[DFT-PBE] NiPdRuSi6 (I4mm, no. 107): calculated E_gap = 0.00 eV